Calculated properties

F5 Ga1 Mg1 [C2221, no. 20] / r2SCAN meta-GGA / degree of elongation of the equilibrium particle shape: 1.04 / particle flatness (Wulff model): 1.09 / area fraction of the dominant facet family in the Wulff shape: 27 % / surface energy weighted by Wulff facet area fractions: 0.793 J/m^2 / formation energy E_f of 5 nm NPs: -3.217 eV per atom / sphericity of the equilibrium crystal shape: 0.95
PaCu2Ga2 [P4/nmm] / r2SCAN meta-GGA / degree of elongation of the equilibrium particle shape: 1.06 / particle flatness (Wulff model): 1 / area fraction of the dominant facet family in the Wulff shape: 29 % / surface energy weighted by Wulff facet area fractions: 1.65 J/m^2 / formation energy E_f of 5 nm NPs: -0.095 eV per atom / sphericity of the equilibrium crystal shape: 0.97
NaCuHfSe3 [Pnma] / r2SCAN meta-GGA / degree of elongation of the equilibrium particle shape: 1.15 / particle flatness (Wulff model): 1.7 / area fraction of the dominant facet family in the Wulff shape: 32 % / surface energy weighted by Wulff facet area fractions: 0.398 J/m^2 / formation energy E_f of 5 nm NPs: -1.155 eV per atom / sphericity of the equilibrium crystal shape: 0.88
Hg3 Rb2 Se4 [Ibam, no. 72] / r²SCAN+rVV10 (remark: with most of the surface rearranged) / degree of elongation of the equilibrium particle shape: 1.28 / particle flatness (Wulff model): 1.1 / area fraction of the dominant facet family in the Wulff shape: 48 % / surface energy weighted by Wulff facet area fractions: 0.33 J/m^2 / formation energy E_f of 5 nm NPs: -0.634 eV per atom / sphericity of the equilibrium crystal shape: 0.93
CaWO4 [I41/a] / r²SCAN+U / degree of elongation of the equilibrium particle shape: 1 / particle flatness (Wulff model): 1.171 / area fraction of the dominant facet family in the Wulff shape: 36 % / surface energy weighted by Wulff facet area fractions: 0.67 J/m^2 / formation energy E_f of 5 nm NPs: -2.745 eV per atom / sphericity of the equilibrium crystal shape: 0.94
Ti2Ta3W [P-1] / r2SCAN meta-GGA / degree of elongation of the equilibrium particle shape: 1 / particle flatness (Wulff model): 1.02 / area fraction of the dominant facet family in the Wulff shape: 10 % / surface energy weighted by Wulff facet area fractions: 2.54 J/m^2 / formation energy E_f of 5 nm NPs: 0.337 eV per atom / sphericity of the equilibrium crystal shape: 0.95
Hf2 Pd1 Sb3 [P-4m2, no. 115] / r2SCAN meta-GGA / degree of elongation of the equilibrium particle shape: 1 / particle flatness (Wulff model): 1.318 / area fraction of the dominant facet family in the Wulff shape: 37 % / surface energy weighted by Wulff facet area fractions: 0.90 J/m^2 / formation energy E_f of 5 nm NPs: -0.375 eV per atom / sphericity of the equilibrium crystal shape: 0.93
ZrTi5C6 [C2/m] / r2SCAN meta-GGA / degree of elongation of the equilibrium particle shape: 1 / particle flatness (Wulff model): 1 / area fraction of the dominant facet family in the Wulff shape: 67 % / surface energy weighted by Wulff facet area fractions: 1.724 J/m^2 / formation energy E_f of 5 nm NPs: -0.768 eV per atom / sphericity of the equilibrium crystal shape: 0.81
Fe2 O5 Sr2 [Fmmm, no. 69] / r2SCAN meta-GGA / degree of elongation of the equilibrium particle shape: 1.2 / particle flatness (Wulff model): 1.07 / area fraction of the dominant facet family in the Wulff shape: 42 % / surface energy weighted by Wulff facet area fractions: 0.98 J/m^2 / formation energy E_f of 5 nm NPs: -2.253 eV per atom / sphericity of the equilibrium crystal shape: 0.94
As1 Bi1 Hg1 [Pmn21, no. 31] / r²SCAN+rVV10 / degree of elongation of the equilibrium particle shape: 1.18 / particle flatness (Wulff model): 1.061 / area fraction of the dominant facet family in the Wulff shape: 26 % / surface energy weighted by Wulff facet area fractions: 0.51 J/m^2 / formation energy E_f of 5 nm NPs: 0.106 eV per atom / sphericity of the equilibrium crystal shape: 0.92
Rb2 Te6 Zr3 [C2/m, no. 12] / r²SCAN+rVV10 / degree of elongation of the equilibrium particle shape: 1 / particle flatness (Wulff model): 1.05 / area fraction of the dominant facet family in the Wulff shape: 52 % / surface energy weighted by Wulff facet area fractions: 0.33 J/m^2 / formation energy E_f of 5 nm NPs: -1.067 eV per atom / sphericity of the equilibrium crystal shape: 0.86
O6 Ru2 Zn1 [P321, no. 150] / r2SCAN meta-GGA (remark: with most of the surface rearranged) / degree of elongation of the equilibrium particle shape: 1.04 / particle flatness (Wulff model): 1 / area fraction of the dominant facet family in the Wulff shape: 43 % / surface energy weighted by Wulff facet area fractions: 1.21 J/m^2 / formation energy E_f of 5 nm NPs: -1.052 eV per atom / sphericity of the equilibrium crystal shape: 0.95
B2 ZrRu / r2SCAN meta-GGA / degree of elongation of the equilibrium particle shape: 1 / particle flatness (Wulff model): 1 / area fraction of the dominant facet family in the Wulff shape: 45 % / surface energy weighted by Wulff facet area fractions: 2.353 J/m^2 / formation energy E_f of 5 nm NPs: -0.406 eV per atom / sphericity of the equilibrium crystal shape: 0.97
Zr2GeAsTe2 [P-4m2] / r²SCAN+rVV10 / degree of elongation of the equilibrium particle shape: 1 / particle flatness (Wulff model): 4.85 / area fraction of the dominant facet family in the Wulff shape: 68 % / surface energy weighted by Wulff facet area fractions: 0.47 J/m^2 / formation energy E_f of 5 nm NPs: -0.847 eV per atom / sphericity of the equilibrium crystal shape: 0.63
NbVP [Pnma] / r²SCAN+rVV10 / degree of elongation of the equilibrium particle shape: 1.07 / particle flatness (Wulff model): 1.02 / area fraction of the dominant facet family in the Wulff shape: 38 % / surface energy weighted by Wulff facet area fractions: 2.423 J/m^2 / formation energy E_f of 5 nm NPs: -0.745 eV per atom / sphericity of the equilibrium crystal shape: 0.94
Bi1 Cd1 O3 [R3, no. 146] / r2SCAN meta-GGA / degree of elongation of the equilibrium particle shape: 1
Cu1 Ni2 O4 [Fd-3m, no. 227] / r2SCAN meta-GGA / degree of elongation of the equilibrium particle shape: 1 / particle flatness (Wulff model): 1 / surface energy weighted by Wulff facet area fractions: 1.113 J/m^2 / formation energy E_f of 5 nm NPs: -0.917 eV per atom
B1 Li3 N2 [P42/mnm, no. 136] / r²SCAN+rVV10 (remark: with most of the surface rearranged) / degree of elongation of the equilibrium particle shape: 1 / particle flatness (Wulff model): 1.474 / area fraction of the dominant facet family in the Wulff shape: 64 % / surface energy weighted by Wulff facet area fractions: 0.95 J/m^2 / formation energy E_f of 5 nm NPs: -0.903 eV per atom / sphericity of the equilibrium crystal shape: 0.88
In2 Lu1 [Cmmm, no. 65] / r²SCAN+rVV10 / degree of elongation of the equilibrium particle shape: 1.06 / particle flatness (Wulff model): 1.04 / surface energy weighted by Wulff facet area fractions: 1.137 J/m^2 / formation energy E_f of 5 nm NPs: -0.279 eV per atom / sphericity of the equilibrium crystal shape: 0.94
PdPtBi2 [P-3m1] / r²SCAN+rVV10 (remark: with most of the surface rearranged) / degree of elongation of the equilibrium particle shape: 1.11 / particle flatness (Wulff model): 1 / area fraction of the dominant facet family in the Wulff shape: 38 % / surface energy weighted by Wulff facet area fractions: 0.937 J/m^2 / formation energy E_f of 5 nm NPs: -0.130 eV per atom / sphericity of the equilibrium crystal shape: 0.96
Pd5 Se2 [C2/c, no. 15] / r²SCAN+rVV10 (remark: with most of the surface rearranged) / degree of elongation of the equilibrium particle shape: 1.04 / particle flatness (Wulff model): 1.07 / area fraction of the dominant facet family in the Wulff shape: 20 % / surface energy weighted by Wulff facet area fractions: 0.994 J/m^2 / formation energy E_f of 5 nm NPs: -0.084 eV per atom / sphericity of the equilibrium crystal shape: 0.96
Ge1 Sc3 Se2 [Immm, no. 71] / r²SCAN+rVV10 / degree of elongation of the equilibrium particle shape: 1.02 / particle flatness (Wulff model): 1.05 / surface energy weighted by Wulff facet area fractions: 0.858 J/m^2 / formation energy E_f of 5 nm NPs: -1.469 eV per atom / sphericity of the equilibrium crystal shape: 0.83
B2 Mn2 Sc1 [I4/mmm, no. 139] / r2SCAN meta-GGA / degree of elongation of the equilibrium particle shape: 1.04 / particle flatness (Wulff model): 1 / area fraction of the dominant facet family in the Wulff shape: 42 % / surface energy weighted by Wulff facet area fractions: 2.26 J/m^2 / formation energy E_f of 5 nm NPs: -0.291 eV per atom / sphericity of the equilibrium crystal shape: 0.94
FeNiCuGe2 [Pmma] / r2SCAN meta-GGA (remark: with most of the surface rearranged) / degree of elongation of the equilibrium particle shape: 1.03 / particle flatness (Wulff model): 1.01 / surface energy weighted by Wulff facet area fractions: 1.424 J/m^2 / formation energy E_f of 5 nm NPs: 0.060 eV per atom / sphericity of the equilibrium crystal shape: 0.97